DFT results

crystal & method & min. Si–1NN distance [angstrom] & largest Si–ligand distance in the first coordination shell [angstrom] \\
\hline
thortveitite-type indium pyrosilicate & PBEsol & 1.620 & 1.646 \\